HSE06 run on MgB2O4 (magnesium metaborate) [C2/c] finished: calculated direct band gap = 9.17 eV